Calculated properties

Within r2SCAN+rVV10 on r2SCAN geometries, one impact of a neutral 50 eV Ar atom on α-quartz SiO2(0001) with 9.7 geminal silanols per nm² (incident along the normal, aimed at a point 0.1 Å from the highest Si atom, on a line that passes 1.36 Å from O at the top and 1.42 Å from O 0.2 Å below the top, slab at 0 K) (remark: not checked against measurements; one trajectory, not a mean) is found to have a lasting energy change (of the relaxed slab and whatever left it, at rest, over the untouched slab and the free projectile) of 4.28 eV.
One impact of a neutral 50 eV Ar atom on Si(111) fully capped with H on top Si sites, 5.2 nm⁻² of which have been exchanged for F (perpendicular incidence, target point 0.1 Å from the highest Si, line 0.10 Å from H lying 1.5 Å above the top and 0.10 Å from Si lying at the top, substrate at 0 K) was studied in DFT-r2SCAN (remark: not checked against measurements; one trajectory, not a mean), where its lasting energy change (of the relaxed slab and whatever left it, at rest, over the untouched slab and the free projectile) equals 9.90 eV.
One impact of a neutral 50 eV Ar atom on clean (110)-oriented molybdenum surface (launched straight down at a 0 K slab, toward a spot 0.1 Å from the highest Mo atom, on a line 0.10 Å from a top Mo and 1.47 Å from another Mo 2.1 Å below the top) was studied in DFT-r2SCAN (remark: not checked against measurements; not converged with the k-mesh; one trajectory, not a mean), where its lasting energy change (of the relaxed slab and whatever left it, at rest, over the untouched slab and the free projectile) equals 2.97 eV.
One impact of a neutral 25 eV Ar atom on β-Si3N4(0001) terminated by 6.0 NH2 and 6.0 NH per nm², dosed with 5.3 HCl per nm² (incident along the normal, on a line that passes 1.56 Å from Cl 2.5 Å above the top and 0.60 Å from H 0.7 Å above the top, slab at 0 K) was studied in r2SCAN+rVV10 on r2SCAN geometries (remark: not checked against measurements; a longer run might end differently; one trajectory, not a mean), where its lasting energy change (of the relaxed slab and whatever left it, at rest, over the untouched slab and the free projectile) equals 0.47 eV.